Calculated properties

| formula | case | method | remark | ¹⁷O QCC (C_Q) [MHz] |
|---|---|---|---|---|
| InGaZnO4 quenched into the amorphous state at 3 K ps⁻¹ | O atom (bonded to 2 Ga and 2 Zn at 1.90 to 2.18 Å), defect-free, quenched sample 3 | HSE06 on r2SCAN geometries | such values missed their lab check; a learned potential made the glass | 4.16 |